DFT results

Compound  Space group  Theory  Theoretical band gap [eV]
Rb₄KCu₃F₁₂  I4/mmm  HSE06  1.95
Ca₂LaAgSe₄  P2/m  HSE06  1.76